First-principles data

formula & space group & method & ΔH_f [eV atom⁻¹] \\
\hline
intermetallic Sr₃ZnIn₃ & #12 & DFT (r2SCAN) & -0.49 \\
HfSnO4 & I-4m2 & DFT (r2SCAN) & -2.76 \\
nickel iridium selenide (Ni₂IrSe₄) & #74 & DFT (r2SCAN) & -0.36 \\
CoIn2Te4 & I-42m & r2SCAN+rVV10 & -0.30 \\